Formula	Method	Smallest bond length between Ni of the adsorbate and Al of the surface [Å]	Smallest bond length between C of the adsorbate and Al of the surface [Å]	Smallest bond length between O of the adsorbate and Al of the surface [Å]	Longest intra-adsorbate C-C bond length [Å]	C-O bond length of the adsorbed species [Å]	Ni-N bond length of the adsorbed species [Å]
Al-terminated Ni$_2$Al$_3$(10$\bar{1}$1) slab carrying adsorbed Ni(CH$_3$N(CH$_3$)CH$_2$C(CH$_3$)O)	rev-vdW-DF2	2.31	2.12	1.79	1.56	1.43	2.03